DFT results

| compound | case | method | remark | result |
|---|---|---|---|---|
| lone Sb adatom on a suspended h-BN sheet, one layer thick, with one SW defect | where the adatom comes to rest from above, 2D periodic sheet model with 72 atoms | r2SCAN+rVV10 | the atom heals the defect | E_HOMO vs. vacuum level on the side with the atom -4.06 eV; LUMO energy referenced to vacuum at the atom-bearing face -3.32 eV |
| initially clean AlN(10-10) after adsorption of 8.6 F atoms per nm² | reaction HF(g) → F(surface) + 1/2 H2(g), simulation cell with a 0.93 nm² cross-section parallel to the surface | HSE06//r2SCAN+rVV10 | not checked against measurements; a rebuilt layer, which a real surface needn't reach | mean reaction energy between zero coverage and this coverage -1.26 eV |